When the reaction RuO4 → RuO3* + O* at a full inhibitor layer of N,N-dimethylaniline (bound by PhNMe2 → C8H10N* + ½ H2; 1.9 per nm²) on bare Ru(0001) surface (1.57 nm² periodic slab, gas held at 10 Pa) is calculated with transition-state theory on optB88-vdW//r²SCAN+rVV10 (remark: not checked against measurements; from a constrained structure, not a true saddle; its electronic state is in doubt; other bonds change too; the inhibitors move aside, over an unknown barrier; with estimated vibrations), the log10(k_rev/s⁻¹) at 250 °C is -0.5.

When the reaction WF6 → WF5* + F* at a full inhibitor layer of butanethiol (bound by BuSH → C4H9S* + ½ H2; 5.6 per nm²) on bare TiN(100) (1.78 nm² cell, gas at 10 Pa) is calculated with transition-state theory on rev-vdW-DF2//r²SCAN+rVV10 (remark: not checked against measurements; an unconfirmed saddle; other bonds change too; the inhibitors move aside, over an unknown barrier; the reference layer relaxed to a lower form; with estimated vibrations), the log10(k_rev/s⁻¹) at 400 °C is 1.7.

When the reaction C6H4N3* + H* → benzotriazole at a full inhibitor layer of benzotriazole (bound by benzotriazole + OH* → C6H4N3* + H2O; 3.6 per nm²) on amorphous Al2O3 surface with an OH density of 7.2 nm⁻² (A = 1.11 nm² per cell) is calculated with transition-state theory on rev-vdW-DF2//r²SCAN+rVV10 (remark: r2SCAN+rVV10 missed its lab check on layers' densities and losses; one patch of a glass that a learned potential made; other bonds change too; the slab has a lower form), the log10(k_rev/s⁻¹) at 250 °C is 11.8, the kB T² d ln k_des/dT for the gaseous product at 250 °C is 1.35 eV and the 250 °C desorption rate constant of the gaseous product, as log10(k/s⁻¹) is 4.7.

When the reaction Mo(NMe2)4 → C8H23MoN4* + H* (by C-H scission; Mo(NMe2)4 = tetrakis(dimethylamido)molybdenum) on bare W(110) surface (1.13 nm² periodic slab, gas held at 10 Pa) is calculated with transition-state theory on r²SCAN+rVV10 (remark: this method missed its lab check on sticking probabilities; a lower, reacted state exists; other bonds change too; with estimated vibrations), the log10(k_rev/s⁻¹) at 250 °C is -5.3 and the log10 of the reaction probability per surface collision at 250 °C is 0.0.

When the reaction [C4H9S]* + HfI4 → I* + [C4H9S]HfI3 at a full inhibitor layer of butanethiol (bound by BuSH + OH* → C4H9S* + H2O; 3.3 per nm²) on amorphous HfO2 surface with an OH density of 6.7 nm⁻² (1.19 nm² periodic slab, gas held at 10 Pa) is calculated with transition-state theory on optB88-vdW//r²SCAN+rVV10 (remark: not checked against measurements; from a constrained structure, not a true saddle; in the adsorbed product the ligand only bridges to the surface; one patch of a glass that a learned potential made; with estimated vibrations), the log10(k_rev/s⁻¹) at 250 °C is 9.6.

When the reaction O-H* + SiMe2Cl2 → O-SiMe2Cl* + HCl (SiMe2Cl2 = dichlorodimethylsilane) on amorphous SiO2 surface with an OH density of 4.1 nm⁻² (1.45 nm² periodic slab, gas held at 10 Pa) is calculated with transition-state theory on r²SCAN+rVV10 (remark: this method missed its lab check on sticking probabilities; one patch of a glass that a learned potential made; the reference surface relaxed to a lower form; the slab has a lower form), the log10(k_rev/s⁻¹) at 250 °C is 2.7 and the log10 of the reaction probability per surface collision at 250 °C is -8.0.

We ran transition-state theory on rev-vdW-DF2//r²SCAN+rVV10 on the reaction HfCp(NMe2)3 → C11H22HfN3* + H* (by C-H scission; HfCp(NMe2)3 = (cyclopentadienyl)tris(dimethylamido)hafnium) at a full inhibitor layer of benzenethiol (bound by PhSH → C6H5S* + ½ H2; 5.4 per nm²), less one molecule per cell, on bare Cu(111) surface (1.48 nm² periodic slab, gas held at 10 Pa) (remark: not checked against measurements; a higher saddle may lie on the way; a product has no bond to the surface, and might desorb; a surface atom is drawn up, over an unknown barrier; an unconfirmed saddle; with estimated vibrations) and found that its log10(k_rev/s⁻¹) at 250 °C is -1.0.

We ran transition-state theory on optB88-vdW//r²SCAN+rVV10 on the reaction MoOF4 → MoF4* + O* at a full inhibitor layer of butanethiol (bound by BuSH → C4H9S* + ½ H2; 5.9 per nm²), less one molecule per cell, on bare Mo(110) surface (1.54 nm² periodic slab, gas held at 10 Pa) (remark: not checked against measurements; from a constrained structure, not a true saddle; the inhibitors move aside, over an unknown barrier; the rate leaves out the wait in a deeper state, so may be far too fast; the top may be a constrained point on the way into the layer; with estimated vibrations) and found that its log10(k_rev/s⁻¹) at 400 °C is -1.1 and its log10 of the reaction probability per surface collision at 400 °C is 0.0.

We ran transition-state theory on optB88-vdW//r²SCAN+rVV10 on the reaction O-H* + MoF6 → O-MoF5* + HF on β-Si3N4(0001) with 6.0 OH and 6.0 NH per nm² (1.50 nm² cell, gas at 10 Pa) (remark: r2SCAN+rVV10 missed its lab check on sticking probabilities; the slab has a lower form) and found that its log10(k_rev/s⁻¹) at 250 °C is 4.7 and its log10 of the reaction probability per surface collision at 250 °C is -8.1.